Calculated properties

1T-platinum diselenide, cadmium-for-platinum substitution, 1 in 9 by SevenNet-l3i5 (machine-learned potential) (remark: doubtful: it includes the strain energy of another functional's geometry) -> substitution energy E_sub 0.7 eV
1T-TiS2 [P-3m1], Ru substituting for Ti, 1 in 9 by HSE06 (remark: doubtful: it includes the strain energy of another functional's geometry) -> substitution energy E_sub 3.9 eV
gahnite (zinc aluminate), nickel-for-aluminum substitution, 1 in 16 by r2SCAN+rVV10 -> substitution energy E_sub 6.0 eV
orthorhombic Au1 Ba1 [Pnma], copper-for-gold substitution, 1 in 16 by r2SCAN+SOC (remark: doubtful: it includes the strain energy of another functional's geometry) -> substitution energy E_sub 1.6 eV
Ca2BiSbO6 [R-3], As substituting for Sb, 1 in 4 by vdW-DF-cx (remark: doubtful: it includes the strain energy of another functional's geometry) -> substitution energy E_sub 1.0 eV
orthorhombic As2 In7 P4 Sb1 [Imm2], cadmium-for-indium substitution (site 6 of 7), 1 in 14 by PET-OMat-S (machine-learned potential) -> substitution energy E_sub 0.7 eV
monoclinic ordered In0.4Ga0.6P0.4As0.6 [Cm], germanium-for-indium substitution (next to 3 As and 1 P), 1 in 6 by r2SCAN+rVV10 (remark: doubtful: it includes the strain energy of another functional's geometry) -> substitution energy E_sub 1.2 eV
tetragonal Hf5 Te4 [I4/m], strontium-for-hafnium substitution (13-fold site), 1 in 15 by PBEsol -> substitution energy E_sub 1.0 eV
rhombohedral Bi3 In3 Se8 [R-3m], silicon-for-bismuth substitution, 1 in 6 by optB88-vdW (remark: doubtful: it includes the strain energy of another functional's geometry) -> substitution energy E_sub 0.9 eV
monoclinic NbTe4 (niobium tetratelluride) [C2/c], gold-for-niobium substitution, 1 in 6 by PBEsol (remark: doubtful) -> substitution energy E_sub 3.0 eV
V5RuSi2 [P-4m2], Al substituting for Si, 1 in 8 by PBEsol -> substitution energy E_sub 1.3 eV
monoclinic ordered Cd0.75Hg0.25S0.75Se0.25 [Cm], gold-for-mercury substitution, 1 in 4 by PBEsol -> substitution energy E_sub 1.3 eV